Compound & Space group & Method & Remark & Result \\
\hline
dicobalt boride & I4/mcm & r2SCAN & - & percent change of axes for 1 percent of volume (a) 0.30; percent change of axes for 1 percent of volume (c) 0.40 \\
BaCu$_2$As$_2$ & I4/mmm & r2SCAN & In frozen waves, with the same functional and other k-points, the mode nearest to the one at 37i cm⁻¹ lies at 26, so that frequency is doubtful & percent change of axes for 1 percent of volume (a) 0.12; percent change of axes for 1 percent of volume (c) 0.75 \\
Y4MnS7 & Cm & r2SCAN & - & percent change of axes for 1 percent of volume (a) 0.36; percent change of axes for 1 percent of volume (b) 0.27; percent change of axes for 1 percent of volume (c) 0.35 \\
stannite Cu2ZnSiS4 & I-42m & r2SCAN & - & percent change of axes for 1 percent of volume (a) 0.33; percent change of axes for 1 percent of volume (c) 0.35 \\
PZT 50/50 & Cm & r2SCAN & - & percent change of axes for 1 percent of volume (a) 0.57; percent change of axes for 1 percent of volume (b) 0.30; percent change of axes for 1 percent of volume (c) 0.12 \\
Zn2SnSiP4 & I-4 & r2SCAN & - & percent change of axes for 1 percent of volume (a) 0.34; percent change of axes for 1 percent of volume (c) 0.31 \\
LaCoSi3 & I4mm & r2SCAN & - & percent change of axes for 1 percent of volume (a) 0.35; percent change of axes for 1 percent of volume (c) 0.29 \\
SrCr$_2$As$_2$ & I4/mmm & r2SCAN & - & percent change of axes for 1 percent of volume (a) 0.29; percent change of axes for 1 percent of volume (c) 0.43 \\
Ba7Al13 & P-3m1 & r2SCAN & In frozen waves, with the same functional and other k-points, the mode nearest to the one at 6i cm⁻¹ lies at 21i, so that frequency is doubtful & percent change of axes for 1 percent of volume (a) 0.32; percent change of axes for 1 percent of volume (c) 0.36 \\
bismuth tungstate & C2/m & r2SCAN & - & percent change of axes for 1 percent of volume (a) 0.54; percent change of axes for 1 percent of volume (b) 0.09; percent change of axes for 1 percent of volume (c) 0.41 \\
NiMnP$_2$O$_7$ & C2 & r2SCAN+U & - & percent change of axes for 1 percent of volume (a) 0.34; percent change of axes for 1 percent of volume (b) 0.39; percent change of axes for 1 percent of volume (c) 0.32 \\
Zn3V2O8 & Cmce & r2SCAN & - & percent change of axes for 1 percent of volume (a) 0.44; percent change of axes for 1 percent of volume (b) 0.32; percent change of axes for 1 percent of volume (c) 0.24 \\